DFT results

face-centered cubic palladium, -1.6% uniaxial strain along [111]
functional: BLYP
basal-plane resistivity scaling figure of merit (ρ0λ): 5.090 10⁻¹⁶ Ω m²
c-axis resistivity–mean free path product: 4.187 10⁻¹⁶ Ω m²
energy difference ΔE with respect to the unstrained lattice: 1.202 meV atom⁻¹
axial stress under uniaxial loading (tensile positive): -1.876 GPa

Sr2Zn [I4/mcm]
functional: GGA-PBEsol
basal-plane resistivity scaling figure of merit (ρ0λ): 25.01 10⁻¹⁶ Ω m²
c-axis resistivity–mean free path product: 23.46 10⁻¹⁶ Ω m²
Poisson's ratio from the Hill-averaged bulk and shear moduli: 0.314
longitudinal sound velocity vl (polycrystalline): 2.954 km/s
vt (polycrystal): 1.539 km/s
elastic Debye temperature θD: 154.4 K

Cu2NbTi [P4/mmm]
functional: r²SCAN
basal-plane resistivity scaling figure of merit (ρ0λ): 5.403 10⁻¹⁶ Ω m²
c-axis resistivity–mean free path product: 11.80 10⁻¹⁶ Ω m²

PdNbGe [I4mm]
functional: r²SCAN
basal-plane resistivity scaling figure of merit (ρ0λ): 9.569 10⁻¹⁶ Ω m²
c-axis resistivity–mean free path product: 27.40 10⁻¹⁶ Ω m²

ordered YTe0.5Se0.5 [P4mm]
functional: GGA-PBEsol
basal-plane resistivity scaling figure of merit (ρ0λ): 14.61 10⁻¹⁶ Ω m²
c-axis resistivity–mean free path product: 28.35 10⁻¹⁶ Ω m²

ordered Mg0.5Cd0.5Sc [P4/mmm]
functional: r²SCAN
basal-plane resistivity scaling figure of merit (ρ0λ): 15.57 10⁻¹⁶ Ω m²
c-axis resistivity–mean free path product: 8.698 10⁻¹⁶ Ω m²

AlCu2Ba [R-3m]
functional: r²SCAN
basal-plane resistivity scaling figure of merit (ρ0λ): 10.58 10⁻¹⁶ Ω m²
c-axis resistivity–mean free path product: 44.85 10⁻¹⁶ Ω m²

yttrium platinum borocarbide [I4/mmm]
functional: GGA-PBEsol
basal-plane resistivity scaling figure of merit (ρ0λ): 12.03 10⁻¹⁶ Ω m²
c-axis resistivity–mean free path product: 10.58 10⁻¹⁶ Ω m²
Poisson's ratio from the Hill-averaged bulk and shear moduli: 0.323
longitudinal sound velocity vl (polycrystalline): 5.509 km/s
vt (polycrystal): 2.816 km/s
elastic Debye temperature θD: 403.2 K

NiAs-type niobium(II) sulfide [P63/mmc]
functional: r²SCAN
basal-plane resistivity scaling figure of merit (ρ0λ): 7.529 10⁻¹⁶ Ω m²
c-axis resistivity–mean free path product: 8.721 10⁻¹⁶ Ω m²

V2CuAl [I4/mmm]
functional: r²SCAN
basal-plane resistivity scaling figure of merit (ρ0λ): 7.641 10⁻¹⁶ Ω m²
c-axis resistivity–mean free path product: 16.17 10⁻¹⁶ Ω m²

AlSr3 [P4/mmm]
functional: r²SCAN
basal-plane resistivity scaling figure of merit (ρ0λ): 23.86 10⁻¹⁶ Ω m²
c-axis resistivity–mean free path product: 16.14 10⁻¹⁶ Ω m²

Ga2ZnHf [P4/mmm], on the lattice of TiZnGa2
functional: r²SCAN
basal-plane resistivity scaling figure of merit (ρ0λ): 13.66 10⁻¹⁶ Ω m²
c-axis resistivity–mean free path product: 12.80 10⁻¹⁶ Ω m²

GaZnIr2 [P4/mmm], on the lattice of Ir2ZnAl
functional: GGA-PBEsol
basal-plane resistivity scaling figure of merit (ρ0λ): 10.88 10⁻¹⁶ Ω m²
c-axis resistivity–mean free path product: 11.64 10⁻¹⁶ Ω m²

Zn2CaSi [R-3m]
functional: r²SCAN
basal-plane resistivity scaling figure of merit (ρ0λ): 12.51 10⁻¹⁶ Ω m²
c-axis resistivity–mean free path product: 15.56 10⁻¹⁶ Ω m²

Zn2CuY3 [P4/mmm]
functional: GGA-PBEsol
basal-plane resistivity scaling figure of merit (ρ0λ): 12.55 10⁻¹⁶ Ω m²
c-axis resistivity–mean free path product: 18.66 10⁻¹⁶ Ω m²
Poisson's ratio from the Hill-averaged bulk and shear moduli: 0.289
longitudinal sound velocity vl (polycrystalline): 4.385 km/s
vt (polycrystal): 2.388 km/s
elastic Debye temperature θD: 286.6 K

CdCaSrBa2 [P4/mmm]
functional: GGA-PBEsol
basal-plane resistivity scaling figure of merit (ρ0λ): 33.08 10⁻¹⁶ Ω m²
c-axis resistivity–mean free path product: 34.92 10⁻¹⁶ Ω m²
Poisson's ratio from the Hill-averaged bulk and shear moduli: 0.318
longitudinal sound velocity vl (polycrystalline): 2.638 km/s
vt (polycrystal): 1.363 km/s
elastic Debye temperature θD: 121.7 K